Calculated properties

Ca₃MgFe₂(CO₃)₆ (P1̄, No. 2), at a temperature of 600 K; r²SCAN+U; lattice thermal conductivity (a): 2.5 W/(m K); lattice thermal conductivity (b): 2.4 W/(m K); lattice thermal conductivity (c): 2.0 W/(m K)
HfTa₂C₃ (Immm, No. 71); PBEsol + spin-orbit coupling; plasma energy (a): 6.8 eV; plasma energy (b): 7.1 eV; plasma energy (c): 6.2 eV
CrGeVO6 (P42nm), at 300 K; r²SCAN+U; lattice thermal conductivity within one 100 nm grain (a): 7.3 W/(m K); lattice thermal conductivity within one 100 nm grain (b): 7.3 W/(m K); lattice thermal conductivity within one 100 nm grain (c): 6.7 W/(m K)
Ba2CuF6 (Cmce), at 300 K; DFT-r2SCAN; frequency below which heat is carried (50%): 46 cm-1; frequency below which heat is carried (90%): 255 cm-1